Relaxed structures from a DFT study of Ca on Y's site next to F on O's site in Y2O3 (Ia-3); on the Y site with 6 O at a mean 2.28 Å

They can include metastable forms, forms that only their symmetry keeps from distorting, and reference structures, such as a clean host or a free molecule. Many lattices were held, and may come from another functional. Learned potentials proposed many of the starting structures, and made any amorphous part.

A supercell with the defect (1 Ca, 1 F, 95 O and 63 Y atoms, charge +1, net moment 1 μB), relaxed in HSE06:
160
Lattice="0 -10.6089 -10.6089 -10.6089 10.6089 0 10.6089 0 -10.6089" pbc="T T T"
O 6.784 -6.689 -20.168
O 9.564 -9.125 -19.837
O 1.376 -1.052 -19.741
Y 7.607 -5.304 -18.566
Y -2.304 0.001 -18.563
Y 5.302 -2.654 -18.215
Y -0.001 2.648 -18.213
O 9.226 -6.348 -17.398
O 3.921 -4.275 -17.399
O 1.379 1.041 -17.405
O 6.336 -6.81 -17.288
O 1.047 -3.844 -17.294
O -1.048 -1.498 -17.294
O 6.792 -3.932 -16.953
O 3.807 -1.387 -16.96
O -1.49 1.377 -16.957
Y 7.96 -7.614 -15.917
Y -0.007 -5.302 -15.897
Y 5.315 -5.294 -15.914
Y 10.603 -5.308 -15.912
Y 2.653 -3.006 -15.912
Y -2.647 -2.304 -15.909
Y -5.301 -0.003 -15.895
Y 0.004 -0.004 -15.912
Y 5.305 -0.005 -15.915
Y 2.654 2.301 -15.914
O 3.813 -6.684 -14.851
O -1.487 -3.929 -14.868
O 9.112 -3.949 -14.858
O 1.488 -1.388 -14.864
O -3.817 1.377 -14.873
O 4.258 -3.821 -14.529
O -4.269 -1.485 -14.536
O 6.344 -1.488 -14.533
O 1.046 1.484 -14.535
O -1.044 3.81 -14.534
O 3.946 -9.558 -14.395
O 6.684 -6.355 -14.421
O 1.381 -4.268 -14.42
O -1.382 -1.052 -14.423
O 3.926 1.046 -14.421
Y 5.332 -7.952 -13.585
Y 0.002 -2.652 -13.603
Y -2.304 -5.306 -13.253
Y -2.996 -0.005 -13.259
Y 2.308 -0.002 -13.263
Y 7.617 -0.01 -13.264
Y -2.319 5.285 -13.26
Y 2.998 -5.293 -13.241
Y 0 -7.947 -12.91
Y -5.298 -2.652 -12.908
Y 5.308 -2.651 -12.918
Y 0.001 2.648 -12.918
O 1.383 -6.347 -12.09
O -3.924 -4.26 -12.099
O 6.682 -4.263 -12.094
O -6.681 -1.032 -12.094
O 3.928 -1.048 -12.098
O -1.378 1.042 -12.106
O 1.379 4.268 -12.113
O 4.264 -6.79 -11.982
O -1.045 -3.816 -11.988
O 1.05 -1.494 -11.977
O -4.256 1.485 -11.989
O 6.356 1.491 -11.989
O 4.256 3.819 -11.993
O -1.054 6.795 -11.987
O -3.813 -1.384 -11.656
O 6.8 -1.383 -11.655
O 1.493 1.382 -11.657
O -1.49 3.924 -11.656
O 1.498 -9.219 -11.622
O -1.49 -6.682 -11.648
O 3.812 -3.92 -11.646
Y 2.659 -7.594 -10.59
Y -0.004 -5.297 -10.603
Y -2.649 -3 -10.605
Y -7.954 -2.303 -10.611
Y 2.653 -2.312 -10.616
Y -5.293 -0.005 -10.594
Y -0.002 0.007 -10.613
Y 5.324 0.004 -10.633
Y 10.594 -0.004 -10.602
Y -2.658 2.303 -10.617
Y 7.959 2.307 -10.607
Y 2.652 3 -10.62
Y -5.304 5.304 -10.605
Y 0.001 5.305 -10.616
Y -2.663 7.609 -10.603
O 1.489 -3.915 -9.562
O -1.477 -1.379 -9.577
O -6.791 1.381 -9.566
O 3.835 1.376 -9.584
O -3.812 3.927 -9.564
O 1.494 6.685 -9.568
O -1.49 9.224 -9.565
O -1.049 1.499 -9.255
O 1.042 -6.789 -9.221
O -4.261 -3.817 -9.227
O -6.353 -1.496 -9.23
O 4.279 -1.499 -9.233
O 1.032 3.835 -9.247
O -4.265 6.801 -9.223
O -1.383 -4.259 -9.112
O 1.387 -1.015 -9.079
O -3.924 1.045 -9.123
O 6.681 1.045 -9.111
O -6.683 4.264 -9.111
O 3.918 4.254 -9.125
O -1.383 6.346 -9.127
Y -0.015 -2.641 -8.287
Y -5.3 2.646 -8.302
Y 5.3 2.661 -8.311
Y -0.001 7.948 -8.303
Y 2.292 -5.314 -7.967
Y -7.611 -0.002 -7.958
Y -2.305 -0.008 -7.952
Y 3.081 -0.042 -8.019
Y -3.015 5.317 -7.96
Y 2.305 5.298 -7.965
Y -0.108 2.74 -7.667
Y -5.284 7.949 -7.602
O 1.352 1.071 -6.97
O -3.934 -1.047 -6.795
O -1.398 4.314 -6.788
O -6.682 6.34 -6.79
O -3.938 9.574 -6.789
O 1.057 -3.818 -6.681
O -1.08 -1.509 -6.696
O -6.351 1.487 -6.686
O 4.163 1.491 -6.679
O -4.261 3.82 -6.685
O -1.528 1.444 -6.427
O 1.471 3.845 -6.369
O 3.795 -1.391 -6.328
O -9.122 3.926 -6.343
O -3.82 6.692 -6.346
Y -7.902 7.531 -5.358
Y -2.644 -2.306 -5.304
Ca -0.142 0.07 -5.256
Y -2.662 3.001 -5.305
Y -5.286 5.286 -5.293
Y 2.685 2.356 -5.21
F 1.557 -1.363 -4.262
O -3.804 1.376 -4.262
O -6.796 3.928 -4.261
O 1.118 1.503 -3.893
O -1.041 3.805 -3.924
O -6.34 6.791 -3.932
O -3.924 4.258 -3.808
O -9.22 6.416 -3.822
O -1.384 -1.113 -3.75
Y -0.064 -2.695 -2.951
Y -5.305 2.647 -2.998
Y -7.607 5.308 -2.652
Y 2.329 0.085 -2.563
O -1.372 1.05 -1.49
O -9.546 9.142 -1.433
O -6.792 6.691 -1.051
Y -5.304 5.307 -0.002
